- ZnCd3Te4 in P1: DFT (r2SCAN) (remark: doubtful: it includes the strain energy of another functional's geometry) energy of mixing from ZnTe and CdTe in the I4/m structure 6.919 meV/atom